Simulation summary

Q: What does DFT-PBE give for Ag$_{3}$CuIn$_{8}$ in C222, orthorhombic?
A: The DOS within ~0.4 eV of E$_{F}$ is 0.402 states/eV per atom.

Q: What does DFT-PBEsol give for IrPd2NiSi2 in P3m1?
A: The enthalpy of formation is -0.53 eV/atom.

Q: What does MACE-MPA-0 (machine-learned potential) give for Sn$_{2}$ZrNbO$_{6}$ in R3m, rhombohedral?
A: The frequency of the lowest Γ-point optical mode (negative values denote imaginary frequencies) is 60.34 cm^-1.

Task: estimate the DFT-PBEsol result for RhPd in P4/mmm, tetragonal (-2.4% uniaxial strain parallel to [110]).
Answer: DOS within ~0.2 eV of E$_{F}$ 1.811 states/eV per atom, Fermi velocity averaged over the Fermi surface 3.490 10⁵ m/s, strain energy per atom 5.567 meV atom⁻¹ and longitudinal stress in uniaxial tension (+) or compression (−) -4.793 GPa